Calculated properties

## NiVTe2 (Pmna, no. 53)
r²SCAN+rVV10 results
enthalpy of formation: -0.41 eV/atom

## palladium silicide (P-62m, no. 189)
r2SCAN results
enthalpy of formation: -0.68 eV/atom
expt.: formation enthalpy -240 kJ/mol (298 K)